With r2SCAN meta-GGA, we obtain for the (010) surface of Mg$_{5}$Rh$_{6}$Te (Cmmm) (slab thickness = 6.6 Å) an avg. NN distance r$_{NN}$ of 2.624 Å, a geometric slab thickness excluding atomic radii of 4.881 Å and a shortest interatomic contact of 2.550 Å.
Calculations on the (100) surface of WTiSiGe$_{3}$ (C2) (slab thickness = 8.4 Å) with r2SCAN meta-GGA yield an avg. NN distance r$_{NN}$ of 2.565 Å, a geometric slab thickness excluding atomic radii of 7.291 Å and a shortest interatomic contact of 2.521 Å.